First-principles data

compound  space group  system  functional  result  expt.
Al3In3Se2Te4  Cm, no. 8  -  HSE06+D3  theoretical minimum direct energy gap 1.938 eV  -
InNi6Zn  P-6m2, no. 187  FM spin arrangement  r2SCAN meta-GGA  net spin moment 0.30 Bohr magnetons per atom  -
15R-SiC  R3m  +1.6% uniaxial strain along [1-100]  OFR2  direction-averaged hole mass m_h (harmonic mean) 0.692 m_e  unstrained SiC (α, P63mc): hole mass = 1 m_e (weighted average)
Nb3Si2Sn2V  P-6m2, no. 187  -  PET-OMat-S (machine-learned potential)  isotropic shear modulus μ (Hill approximation) 69.81 GPa; aggregate Young's modulus Y (VRH) 177.3 GPa; single-crystal elastic constant C11 187.7 GPa; single-crystal elastic constant C12 87.65 GPa; single-crystal elastic constant C13 104.3 GPa; single-crystal elastic constant C33 188.9 GPa  -